DFT results

- C at the Σ13 (431)[-111] symmetric tilt grain boundary in bcc W, interstitial, 0.98 solute atoms per nm²: PBEsol + spin-orbit coupling + Landauer transport (remark: the same calculation in r2SCAN missed its lab check on pure metals' clean boundaries; the functionals differ widely on the added resistance; may not be converged) segregation-induced change in GB specific resistance 0.010 fΩ m², RA 1.56 fΩ m², mean electron reflection probability 54.5 %, Landauer conductance per unit area 0.3496 ×10¹⁵ S/m²
- Ag at the symmetric tilt GB in hcp Ru with boundary plane (10-13) and tilt axis [1-210], Ru-site substitution, solute areal density 4.5 nm⁻²: PBEsol + Landauer transport (remark: the same calculation in r2SCAN missed its lab check on pure metals' clean boundaries; may not be converged) segregation-induced change in GB specific resistance 0.197 fΩ m², RA 0.517 fΩ m², mean electron reflection probability 47.4 %, Landauer conductance per unit area 0.9182 ×10¹⁵ S/m²
- C interstitial at the (101) twin boundary of MnP-type NiSi, 0.99 solutes per nm² of boundary: r2SCAN + Landauer transport (remark: this method missed its lab check on pure metals' clean boundaries; a lower structure may exist; may not be converged) segregation-induced change in GB specific resistance 0.37 fΩ m², RA 2.04 fΩ m², mean electron reflection probability 56.0 %, Landauer conductance per unit area 0.2744 ×10¹⁵ S/m²
- Si at the Σ7 (111) twist grain boundary in fcc Cu, substituting for Cu, 2.58 solute atoms per nm²: PBEsol + Landauer transport (remark: the same calculation in r2SCAN missed its lab check on pure metals' clean boundaries; the solute changed the boundary's structure; may not be converged) segregation-induced change in GB specific resistance 0.059 fΩ m², RA 0.165 fΩ m², mean electron reflection probability 15.5 %, Landauer conductance per unit area 0.9412 ×10¹⁵ S/m²
- W-decorated Σ7(321)/[-111] STGB in fcc-Ir, Ir-site substitution, solute areal density 3.62 nm⁻²: PBEsol + spin-orbit coupling + Landauer transport (remark: the same calculation in r2SCAN missed its lab check on pure metals' clean boundaries; the solute hardly binds there; the solute's site lies off the boundary plane; may not be converged) segregation-induced change in GB specific resistance 0.216 fΩ m², RA 0.959 fΩ m², mean electron reflection probability 64.7 %, Landauer conductance per unit area 0.6745 ×10¹⁵ S/m²